Calculated properties

When unstrained PbTe (rocksalt, Fm-3m) is measured, the smallest direct gap is 0.32 eV (300 K, direct). GW (G0W0 from PBE) predicts that rock-salt lead monotelluride (Fm3̄m) ([001] axis strained uniaxially by +1.2%) has a calculated smallest direct gap of 1.066 eV.

r²SCAN predicts that Al1 As2 Ga2 Sb1 (Imm2) ([100] axis strained uniaxially by +2.25%) has an energy relative to the unstrained cell of 3.968 meV/atom and a uniaxial stress, positive in tension of 2.292 GPa.